DFT results

According to rev-vdW-DF2, CH3 adsorbed on Al-terminated θ-CuAl2(001) precovered with 8.2 CH3 per nm² (slab cell with a surface area of 1.46 nm²) (remark: the surface itself rearranges; the layer rearranges into a higher form than its reference, and a lower one may exist) has a shortest adsorbate-to-substrate C–Al bond distance of 2.00 Å and a longest C–H bond in the adsorbed species of 1.10 Å.
According to rev-vdW-DF2, CH3* on RuAl(100) (Al-terminated) with 16.7 O per nm² pre-adsorbed (slab cell with a surface area of 1.07 nm²) (remark: the surface itself rearranges; the layer rearranges into a lower form than its reference; an adsorbed state may be short-lived; the layer has a lower arrangement that the search missed) has a shortest adsorbate-to-substrate C–Al bond distance of 2.04 Å and a longest C–H bond in the adsorbed species of 1.12 Å.
At the vdW-DF2 level, CH2 adsorbed on bare NiAl(110) (coverage 1.08 per nm², intact) shows a shortest C(adsorbate)-Al(surface) bond length of 1.98 Å.
At the rev-vdW-DF2 level, Cp adsorbed on Al-terminated Al3Ti(110) shows a shortest adsorbate-to-substrate C–Al bond distance of 2.28 Å and a longest C–C bond in the adsorbed species of 1.45 Å.